{"formula": "Ga6GeLa3Si5", "sg": "R3, no. 146", "xc": "BEEF-vdW", "remark": "doubtful: it includes the strain energy of another functional's geometry", "energy of mixing from LaGa2Ge2 and LaGa2Si2 in the P-3m1 structure [meV/atom]": 0.167}
{"formula": "Ga2GeLaSi", "sg": "P3m1, no. 156", "xc": "r2SCAN+D3(BJ)+SOC", "remark": "doubtful: it includes the strain energy of another functional's geometry", "energy of mixing from LaGa2Ge2 and LaGa2Si2 in the P-3m1 structure [meV/atom]": -0.939}